At the PBEsol+D3(BJ) level, Rb₃NaAu₂As₂ [#6] shows an orientationally averaged effective hole mass (harmonic average) of 1.258 m_0. According to r²SCAN, In₅GaP₅Sb [#25] (remark: doubtful) has an orientationally averaged effective hole mass (harmonic average) of 0.150 m_0. At the GFN1-xTB (tight binding) level, PbSi4C5 [Cm] shows an orientationally averaged effective hole mass (harmonic average) of 1.273 m_0, a polycrystalline shear modulus in the Voigt-Reuss-Hill approximation of 117.0 GPa, a Hill-averaged Young's modulus of 289.3 GPa, a Hill-averaged Poisson ratio of 0.236 and a polycrystalline longitudinal sound velocity of 8.100 km/s. At the LDA level, KNaSr2Cl6 [R3] (-2.4% biaxial strain in the (10-10) plane, other dimensions held) (remark: doubtful) shows an orientationally averaged effective hole mass (harmonic average) of 1.504 m_0. According to PBEsol, KZnCoH₆ [#149] has an orientationally averaged effective hole mass (harmonic average) of 2.292 m_0, a polycrystalline shear modulus in the Voigt-Reuss-Hill approximation of 18.71 GPa, a Hill-averaged Young's modulus of 48.68 GPa, a C11 of 97.64 GPa and a C12 of 39.41 GPa. At the TASK level, LiTiPtGa [F-43m] shows an orientationally averaged effective hole mass (harmonic average) of 0.892 m_0 and a median optical excitation energy of 3.137 eV. At the AK13 level, CdSn₂ZnO₄ [#44] shows an orientationally averaged effective hole mass (harmonic average) of 1.150 m_0. According to r²SCAN, brannerite-type ZnV₂O₆ [#12] (+2% uniaxial deformation along [001]) (remark: doubtful) has an orientationally averaged effective hole mass (harmonic average) of 1.328 m_0.